Q: What does transition-state theory on HSE06-D3(BJ)//r2SCAN+rVV10 give for tricarbonyl(trimethylenemethane)ruthenium adsorbed on a full inhibitor layer of (dimethylamino)trimethylsilane (bound by SiMe3(NMe2) + H* → SiC3H9* + C2H7N; 2.8 per nm²), less one molecule per cell, on amorphous SiO2 with 4.1 OH per nm² (1.45 nm² cell) (remark: not checked against measurements; one patch of a glass that a learned potential made; the slab has a lower form; with estimated vibrations)?
A: The Arrhenius activation energy of molecular desorption (250 °C) is 0.53 eV, the log10 of the rate constant of molecular desorption in s⁻¹ (150 °C) is 11.2 and the log10 of the rate constant of molecular desorption in s⁻¹ (250 °C) is 12.4.